Calculated properties

At the r2SCAN+rVV10 level, a surface Zr atom (bonded to 6 O, and to O of the adsorbate; 1.3 Å below the adsorbate-free surface's top heavy atom; one of 2 alike) beside reacted acetylacetone (enol) (split into C5H7O2 (on Zr) and H (on O)) on bare monoclinic ZrO2(-111) (coverage 0.75 per nm²) (remark: other products may be lower) shows a shortest bond length Zr-O of 2.08 Å, a longest bond length Zr-O of 2.27 Å and a bond length Zr-O (to the adsorbate) of 2.12 Å.